* Os(0001) on an YOF(0001) substrate: r²SCAN+rVV10 (remark: this method failed a lab check: a work of adhesion's change between two substrates) W$_{sep}$ 0.570 J m-2, work of adhesion (capped at twice the metal surface energy) 0.565 J m-2, wetting angle 148 deg